First-principles data

trigonal ordered Hg0.5Zn0.5Te in P3m1, No. 156, neutral mercury-on-tellurium antisite (HgTe) (next to 3 Hg and 1 Zn), 36 atoms per supercell, pure elements as reference by PBE+D4 (remark: doubtful: it includes the strain energy of another functional's geometry) => formation energy 1.4 eV
monoclinic BiSb3Te6 in Pm, No. 6 by PET-OMat-S+D3(BJ) (machine-learned potential) => G_VRH 15.97 GPa, E_VRH 40.68 GPa [measured: Bi0.5Sb1.5Te3 (alloy, R-3m): shear modulus 21.1 GPa (initial sample before powdering, 4 mass% excess Te, ultrasonic), Young's modulus 45 GPa (polycrystal, ball milled, spark plasma sintered, grain size about 63 um, PEM)]
cubic Zr3Al (111) surface in Pm-3m, No. 221, 10.0 Å thick layer by DFT-PBEsol => average nearest-neighbor distance 2.974 Å, film thickness t from the outermost nuclear positions 7.494 Å, minimum distance between any two atoms 2.939 Å
B1 rubidium chloride (001) surface, 16.4 Å thick layer by DFT-PBEsol => average nearest-neighbor distance 3.252 Å, film thickness t from the outermost nuclear positions 13.07 Å, minimum distance between any two atoms 3.238 Å
orthorhombic ordered W0.5Mo0.5Se2 in Pmmn, No. 59, sheet, 1-layer slab by r2SCAN+rVV10 => VBM depth below vacuum 5.4 eV
orthorhombic Ti3VCN in Imm2, No. 44 by DFT-PBE => density of electronic states g(E) within roughly 0.2 eV on either side of the Fermi level 0.535 states/eV per atom
cubic Li2AuGa (110) surface in F-43m, No. 216, 4.4 Å thick layer by DFT-PBEsol => average nearest-neighbor distance 2.575 Å, film thickness t from the outermost nuclear positions 3.003 Å, minimum distance between any two atoms 2.515 Å
L12 ScPt3 by DFT-PBE (remark: doubtful) => density of electronic states g(E) within roughly 0.4 eV on either side of the Fermi level 0.630 states/eV per atom